## Hg3Sb2 [Pn-3m, #224]
r²SCAN results
density: 8.818 g/cm³
mean distance to the nearest neighbour: 2.957 Å
lattice constant a: 6.828 Å
mean distance from the Hg site to its 4 nearest neighbours: 2.957 Å

## SiC [Pm]
GGA-PBEsol results
density: 3.167 g/cm³
mean distance to the nearest neighbour: 1.721 Å
lattice constant a: 5.060 Å
lattice constant b: 2.841 Å
lattice constant c: 5.982 Å
β of the conventional cell: 102.0 °
experimental value: SiC (α, P63mc): density 3.15 g/cm³ (single crystal, whisker)

## CaCu5-type LaNi5 [P6/mmm]
GGA-PBE results
density: 8.328 g/cm³
mean distance to the nearest neighbour: 2.531 Å
lattice constant a: 5.000 Å
lattice constant c: 3.983 Å
mean distance from the Ni site to its first shell of neighbours: 2.473 Å
experimental value: density 8.3 g/cm³, a = 5.017, c = 3.986 Å (polycrystal)

## Sn2STe [P4/mmm, #123]
r²SCAN results
density: 5.732 g/cm³
mean distance to the nearest neighbour: 3.063 Å
lattice constant a: 4.331 Å
lattice constant c: 6.132 Å
mean distance from the Sn site to its 6 nearest neighbours: 3.064 Å

## wurtzite magnesium telluride
GGA-PBEsol results
density: 3.775 g/cm³
mean distance to the nearest neighbour: 2.788 Å
lattice constant a: 4.562 Å
lattice constant c: 7.413 Å
shortest distance from Mg to another atom: 2.788 Å
experimental value: density 3.85 g/cm³ (wurtzite), a = 4.52, c = 7.33 Å (wurtzite)

## SnHf2N4 [Imma, #74]
GGA-PBE results
density: 9.279 g/cm³
mean distance to the nearest neighbour: 2.119 Å
lattice constant a: 6.395 Å
lattice constant b: 6.477 Å
lattice constant c: 9.189 Å
mean distance from the Hf site to its first shell of neighbours: 2.163 Å

## TaWCN [P4/mmm]
GGA-PBEsol results
density: 15.54 g/cm³
mean distance to the nearest neighbour: 2.163 Å
lattice constant a: 3.106 Å
lattice constant c: 4.327 Å
mean distance from the W site to its 6 nearest neighbours: 2.185 Å

## CoAgAl2 [P4/mmm, #123], spins alternating (110) planes
GGA-PBEsol results
density: 6.754 g/cm³
mean distance to the nearest neighbour: 2.538 Å